## SrBi2PbO6 [R3]
LDA+U results
orientationally averaged effective hole mass (harmonic average): 4.849 m_0

## trigonal C1 N1 Si2 V4 [P-3m1, No. 164]
r2SCAN meta-GGA results
density of states N(E) averaged over approximately E_F ± 0.2 eV: 0.673 states/eV per atom
G_Hill: 113.5 GPa
Young's modulus (Voigt–Reuss–Hill average): 290.6 GPa
elastic stiffness constant C11: 313.5 GPa
elastic stiffness constant C12: 137.9 GPa
elastic stiffness constant C13: 185.4 GPa

## cubic Cu3 S4 Sb1 [P-43m, No. 215], -3% (110) biaxial strain
SevenNet-l3i5 (machine-learned potential) results
E(ε) − E(0): 6.080 meV/atom
average in-plane stress (σ_xx + σ_yy)/2 (tensile > 0): -1.593 GPa

## C2F3N [Cmc21], at 3 GPa
r2SCAN+D3(BJ) results
cell volume per atom: 11.8 Å³/atom

## monoclinic Nb3 Pt2 Si4 Ta1 [Cm, No. 8]
PET-OMat-S (machine-learned potential) results
remark: without LO-TO splitting
ω_max(Γ): 501 cm-1

## ZrTiSi [Pnma]
r2SCAN meta-GGA results
theoretical E_g: 0.00 eV

## C16H6F4N2O2 [P21/c], at 4 GPa
r2SCAN+D3(BJ)-ATM results
CBM effective mass: 3.89 m_0

## orthorhombic Ga1 In1 N3 Y1 [Imm2, No. 44]
r2SCAN+rVV10 results
theoretical lowest direct band-gap energy E_dir: 1.186 eV

## monoclinic Mg1 O8 Sb2 Sn1 [C2/m, No. 12]
DFT (PBEsol) results
cell volume per atom: 13.5 Å³/atom

## VFeCoRh [Pmmm]
DFT (PBEsol) results
bulk modulus B: 244 GPa

## tetragonal Rh1 Sn2 [I4/mcm, No. 140], -1% (001) biaxial strain
DFT (PBEsol) results
density of states N(E) averaged over approximately E_F ± 0.2 eV: 0.400 states/eV per atom
average in-plane stress (σ_xx + σ_yy)/2 (tensile > 0): -2.459 GPa

## hexagonal H1 I1 O1 Sr1 [P63mc, No. 186]
SevenNet-0 (machine-learned potential) results
heat of formation: -1.94 eV per atom

## rhombohedral B1 C3 V6 [R3, No. 146]
PET-OMAD-S (machine-learned potential) results
G_Hill: 131.4 GPa
Young's modulus (Voigt–Reuss–Hill average): 334.2 GPa
elastic stiffness constant C11: 398.6 GPa
elastic stiffness constant C12: 159.4 GPa
elastic stiffness constant C13: 170.7 GPa
elastic stiffness constant C33: 399.8 GPa

## EuGe2-type barium disilicide, -0.8% uniaxial deformation along [11-20]
rSCAN results
density of states N(E) averaged over approximately E_F ± 0.2 eV: 0.285 states/eV per atom
mean Fermi speed: 5.824 10⁵ m/s

## tetragonal Co1 Mo1 Pt2 [P4/mmm, No. 123]
DFT (PBEsol) results
M_orb for the most magnetic atomic species: 0.022 Bohr magnetons

## orthorhombic Hg4 S1 Se1 Te2 [Fmm2, No. 42]
r2SCAN meta-GGA results
unit-cell parameter a: 8.963 angstrom
b-axis length: 8.967 angstrom
lattice constant c: 12.59 angstrom
density: 7.671 g cm⁻³
mean NN distance: 2.675 angstrom

## tetragonal Pb2 Se1 Te3 Zn2 [P-4m2, No. 115]
HSE06 hybrid DFT results
CBM effective mass: 0.86 m_0

## monoclinic Ti2 W5 [C2/m, No. 12]
PET-OMat-S (machine-learned potential) results
cell volume per atom: 16.2 Å³/atom

## rhombohedral F6 Ga1 Tl1 [R-3, No. 148]
TASK results
remark: doubtful
orientationally averaged effective hole mass (harmonic average): 2.875 m_0

## monoclinic Mo1 O8 Ru1 W1 [Cm, No. 8]
DFT (PBEsol) results
heat of formation: -1.77 eV per atom

## hexagonal Ni7 Pd1 [P-6m2, No. 187]
MACE-MPA-0 (machine-learned potential) results
elastic stiffness constant C44: 63.64 GPa
VRH Poisson's ratio: 0.325
longitudinal wave velocity of the polycrystalline aggregate: 5.664 km s⁻¹
S-wave velocity of the polycrystalline material: 2.886 km s⁻¹
Debye characteristic temperature from elastic data: 426.0 K

## KFeO3 [Pm-3m], spins up-up-down
DFT (PBEsol) results
density of states N(E) averaged over approximately E_F ± 0.4 eV: 0.620 states/eV per atom
DOS spin polarization near E_F: -10.39 %
maximum spin magnetic moment on a single atom: 2.404 Bohr magnetons
relative energy ΔE (FM start = 0): 151.3 meV per Fe atom

## tetragonal As2 Ge1 Pb1 [I-42d, No. 122]
PET-OMAD-S (machine-learned potential) results
heat of formation: 0.12 eV per atom

## tetragonal Cu1 Pt3 Sn4 Sr2 [P-4m2, No. 115]
r2SCAN+rVV10 results
remark: doubtful: it includes the strain energy of another functional's geometry
heat of formation: -0.77 eV per atom

## tetragonal P2 Pt10 Sn1 Ti1 [I4/mmm, No. 139]
r2SCAN meta-GGA results
density of states N(E) averaged over approximately E_F ± 0.4 eV: 0.482 states/eV per atom

## monoclinic Cd2 Lu1 O6 Sb1 [C2/m, No. 12]
r2SCAN meta-GGA results
density: 8.023 g cm⁻³
mean NN distance: 2.047 angstrom
unit-cell parameter a: 9.705 angstrom
b-axis length: 5.779 angstrom
lattice constant c: 5.545 angstrom
angle β between the conventional lattice vectors a and c: 124.7 deg

## trigonal Hf1 S2 Se4 Ti2 [P3m1, No. 156]
rev-vdW-DF2 results
density of states N(E) averaged over approximately E_F ± 0.2 eV: 0.211 states/eV per atom
G_Hill: 25.68 GPa
Young's modulus (Voigt–Reuss–Hill average): 62.33 GPa
elastic stiffness constant C11: 117.8 GPa
elastic stiffness constant C12: 24.72 GPa
elastic stiffness constant C13: 11.29 GPa

## K2Au2ZrTe4 [P2], C222 order with 50% unlike pairs
WC results
theoretical E_g: 0.47 eV

## orthorhombic C4 N4 Nb1 Ta6 W1 [Fmm2, No. 42], -1% uniaxial deformation along [010]
r2SCAN meta-GGA results
first-shell W bond distance (max.): 2.237 angstrom
mean strain normal to the load axis: 0.221 %

## CaTiF6 [Fm-3m], +2% biaxial strain in the (001) plane, other dimensions held
WC results
theoretical lowest direct band-gap energy E_dir: 4.784 eV

## monoclinic Fe1 Nb2 S6 [Cm, No. 8], +1.6% uniaxial deformation along [010]
HSE06+D3 results
theoretical E_g: 1.87 eV

## orthorhombic titanium monotelluride (TiTe) [Cmcm, No. 63]
DFT (PBEsol) results
heat of formation: -0.69 eV per atom